When DyRu4B4 (I41/acd, #142) is calculated with DFT (r2SCAN), the average Bader charge of Dy is 1.70 e, the average Bader charge of Ru is -0.18 e and the average Bader charge of B is -0.24 e. When CsRbCu2ZrSe4 (P2) is calculated with r2SCAN+rVV10, the average Bader charge of Cs is 0.77 e, the average Bader charge of Rb is 0.81 e, the average Bader charge of Cu is 0.31 e, the average Bader charge of Zr is 1.81 e and the average Bader charge of Se is -1.00 e.